Simulation summary

amorphous Al2O3 on amorphous InGaZn4O7, Ga atom (bonded to 3 O at 1.87 to 1.91 Å and 1 N at 1.90 Å; bonded to the added N; 2.6 Å into the amorphous InGaZn4O7 from the interface) at an O vacancy with added N (charge -1; 0.9 Å into the amorphous InGaZn4O7 from the interface) in a stack; PBEsol ΔSCF on HSE06 geometries (remark: atoms' shifts narrowly missed their lab check; one small model of the interface); Ga 2p binding energy shift relative to the average inside the defect-free amorphous InGaZn4O7 -0.47 eV; initial-state Ga 2p CLS vs. the mean line of the defect-free a-InGaZn4O7 interior -0.36 eV; final-state contribution to the Ga 2p core-level shift relative to the mean line inside defect-free amorphous InGaZn4O7 -0.11 eV
clean (0001) surface of β-Si3N4, surface Si atom (bonded to 3 N, and to I of the adsorbate; 0.3 Å below the adsorbate-free surface's top heavy atom) beside reacted SiH2I2 (split into H2ISi (on N and Si) and I (on Si)), areal coverage of 0.67 per square nanometer; r2SCAN+rVV10 (remark: the surface is metastable, as it has a lower form; other products may be lower); Si-N bond length (min) 1.61 Å; longest Si-N bond distance 1.78 Å; Si–I bond length to the adsorbate 2.68 Å
amorphous In-Ga-Zn oxide (In:Ga:Zn = 4:1:1), O atom (neighbours In at 2.07 Å (which has 5 O), In at 2.14 Å (4 O), In at 2.20 Å (6 O); 2.36 Å from the defect) at an O vacancy (charge +2; the missing O was bonded to 4 In; nearest metals In at 2.2 Å, In at 2.5 Å, In at 2.5 Å, In at 2.6 Å and In at 3.1 Å), 1 eV broadening, energy scale calibrated to ZnO's measured peak; r2SCAN with a full core hole (remark: not checked against measurements; a learned potential made the glass); σ_peak (O K-edge absorption, 1st of 4 peaks) 1.05 Mb; oxygen K-edge photoabsorption cross section at peak 2 of 4 0.63 Mb; σ_abs at the 3rd of 4 O K-edge peaks 0.76 Mb; photoabsorption cross-section σ at O K-edge peak 4 of 4 0.47 Mb
cubic TiC in No. 225, I_i, lowest-energy site, I kicks out C and occupies its site, I coordinated by 6 Ti and 13 C, host C displaced off-lattice, I referenced to gas-phase I2; RPBE on rescaled r2SCAN geometries (remark: not checked against measurements; the small cell strains the interstitial, raising its energy); heat of solution without zero-point correction 9.41 eV; impurity solution energy after r2SCAN zero-point correction 9.45 eV
hydroxylated bixbyite Y2O3(111) substrate with 3.1 × 10¹⁴ bridging OH groups/cm², C atom (in C6H18N3Ti; bonded to 3 H and N; one of 6 alike) of the adsorbed product of the step O-H* + Ti(NMe2)4 → O-Ti(NMe2)3* + HNMe2, areal coverage of 0.52 per square nanometer; HSE06 ΔSCF on r2SCAN+rVV10 geometries (remark: not checked against measurements; the product may have lower forms); C 1s BE shift, ref. C bonded to 3 H and N in gaseous Ti(NMe2)4, averaged over 8 such atoms -1.00 eV
4H-SiC in No. 186, (P_Si + Sc_Si) complex, 4H polytype, charge +1, spin 1/2, on the quasi-cubic site of Si and the quasi-cubic site of Si, about C1 symmetry, nucleus: Si with 4 C at 1.86 to 1.90 Å, 1.88 Å from the atom with the most spin; HSE06; Voronoi spin population of the atom 0.004 electrons; PAW-sphere s spin population of the atom -0.003 electrons; site-projected net spin of p character (PAW sphere) -0.007 electrons; d-orbital spin population in the atom's PAW sphere 0.010 electrons
alpha-quartz SiO2 in P3221, Zr on Si's site next to interstitial Na, charge 0, spin 1/2, about C1 symmetry, nucleus: O with 2 Si at 1.62 to 1.63 Å, 3.32 Å from the atom with the most spin; DD-PBE0 on HSE06 geometries (remark: this charge is never the stable one); isotropic ¹⁷O hyperfine constant A_iso -7.57 MHz; anisotropic part b of the ¹⁷O hyperfine interaction (A∥ = a_iso + 2b) -1.28 MHz; ¹⁷O nuclear quadrupole coupling e²Qq/h -5.49 MHz; Voronoi spin population of the atom 0.019 electrons
gas-phase ion-pair formation e⁻ + SeH(NEt2) → SeH⁻ + NEt2⁺ (rearranged) + e⁻; r2SCAN-D4//ωB97X-D3(BJ) (remark: not checked against measurements); 0 K thermochemical limit for the reaction 4.93 eV